According to r2SCAN, cubic caesium hexachloroniobate(V) (F$\bar{4}$3m) (remark: doubtful) has an electron effective mass of 2.23 m₀. According to HSE06, paraelectric barium aluminum oxide ((0001) biaxial strain, ε$_∥$ = +2.4%, ε$_⊥$ = 0) has an electron effective mass of 0.44 m₀. At the HSE06 level, rhombohedral CaMgPH (R$\bar{3}$m) ((0001) in-plane biaxial strain of -1%) shows an electron effective mass of 0.50 m₀. According to r2SCAN, rhombohedral Al$_5$B$_2$P$_2$As$_5$ (R3m) ((0001) in-plane biaxial strain of +3%) has an electron effective mass of 0.27 m₀. At the rVV10 level, tetragonal strontium metatantalate (P4/mmm) (remark: doubtful) shows an electron effective mass of 0.42 m₀. According to r2SCAN, Ba2SrSb2 (P-3m1) has an electron effective mass of 0.40 m₀. At the r2SCAN level, CsK2TlCl4 (P2/m) shows an electron effective mass of 0.72 m₀. At the r2SCAN level, YTaN2O (Ima2) shows an electron effective mass of 0.43 m₀. According to LDA, monoclinic C$_6$Cl$_2$N$_2$S$_4$ (P2$_1$/c) ((001) in-plane biaxial strain of +1.2%) (remark: doubtful) has an electron effective mass of 1.85 m₀. At the WC level, CuInSiTe4 (I-4) (remark: doubtful) shows an electron effective mass of 0.14 m₀. At the WC level, orthorhombic TiSSe (I2$_1$2$_1$2$_1$) (uniaxially strained by +2% along [010], zero transverse strain) shows an electron effective mass of 1.33 m₀. According to r2SCAN, triclinic CaMg$_3$Ti$_4$N$_8$ (P1) has an electron effective mass of 1.03 m₀.